DFT results

We ran r²SCAN on non-crystalline Ge14Te36Se50 (at.%) (remark: a learned potential made the glass) and found that its εs is 12.2.

We ran r²SCAN on amorphous C57B35Si8 at 2.946 g/cm³ (remark: a learned potential made the glass) and found that its εs is 16.1.

When non-crystalline Si0.3N0.2H0.5 (ρ = 1.970 g/cm³) is calculated with r2SCAN+rVV10 (remark: a learned potential made the glass), the modulus of elasticity is 58.4 GPa, the average bond length is 1.780 Å, the ΔE_form is -0.382 eV/atom and the hydrostatic stress (compression positive) is 3.7 GPa.

We ran r2SCAN+rVV10 on amorphous B59C41 at 1.949 g/cm³ (remark: a learned potential made the glass) and found that its modulus of elasticity is 213 GPa, its mean number of nearest neighbours is 3.95, its average bond length is 1.646 Å, its ΔE_form is 0.373 eV/atom and its hydrostatic stress (compression positive) is -5.3 GPa.

When non-crystalline As15Se73S12 (at.%) is calculated with r2SCAN with HSE06's shift (remark: a learned potential made the glass), the refractive index at 1550 nm is 2.671.

We ran r²SCAN on non-crystalline Ta2O5-Nb2O5 (molar ratio 76:24) (remark: a learned potential made the glass) and found that its εs is 21.2.

We ran r²SCAN on non-crystalline Si0.79B0.21O1.38N0.34 (remark: a learned potential made the glass) and found that its εs is 4.38.

We ran r2SCAN with HSE06's shift on non-crystalline Ge15Sb22Te50Se13 (at.%) (remark: a learned potential made the glass; this method failed a lab check: Tauc gap, between like materials) and found that its calculated Eg (Tauc) is 0.719 eV.

When amorphous H45Si28C27 at 2.255 g/cm³ is calculated with r2SCAN with HSE06's shift (remark: a learned potential made the glass; this method failed a lab check: refractive index), the refractive index at 633 nm is 2.262.

When non-crystalline Ge18Si10As27Te45 (at.%) is calculated with HSE (remark: a learned potential made the glass), the calculated band gap excluding tail states is 1.35 eV.

When non-crystalline B40Mo60 is calculated with r²SCAN (remark: a learned potential made the glass), the dens. is 8.608 g/cm³, the mean number of nearest neighbours is 11.4, the average bond length is 2.570 Å and the ΔE_form is -0.0905 eV/atom.

We ran r2SCAN+rVV10 on non-crystalline ZrO2–HfO2–La2O3–TiO2 (40 mol% ZrO2, 28.6 mol% HfO2, 14.3 mol% La2O3, 17.1 mol% TiO2) (remark: a learned potential made the glass) and found that its dens. is 6.403 g/cm³, its modulus of elasticity is 112 GPa, its average cation coordination number is 6.46, its average bond length is 2.207 Å and its ΔE_form is -3.67 eV/atom.